Calculated properties

Formula & System & Functional & Remark & Result \\
\hline
Ru(0001) with a quarter monolayer of atomic oxygen adsorbed at hcp hollows in a (2×2) arrangement & surface Ru atom (bonded to 9 Ru, and to I of the adsorbate; 1.2 Å below the adsorbate-free surface's top heavy atom; one of 3 alike) beside reacted SiH2I2 (split into HISi (on O and Ru), H (on Ru) and I (on Ru)), coverage 0.99 per nm² & r2SCAN on r2SCAN+rVV10 geometries & other products may be lower & Q$_{Bader}$ of Ru (ground state) 0.03 e; Q$_{Bader}$ of Ru (final state, incl. core-hole charge) -0.25 e; initial-state Ru 3d5/2 CLS range over like atoms (max − min) 0.15 eV \\
bare RuAl(110) & surface Ru atom (bonded to H, 6 Al and 4 Ru, and to S of the adsorbate; 0.2 Å above the adsorbate-free surface's top heavy atom) beside reacted EtSH (split into C2H5S (on Ru) and H (on Ru)), coverage 1.00 per nm² & r2SCAN on r2SCAN+rVV10 geometries & other products may be lower & Q$_{Bader}$ of Ru (ground state) -1.27 e; Q$_{Bader}$ of Ru (final state, incl. core-hole charge) -1.21 e \\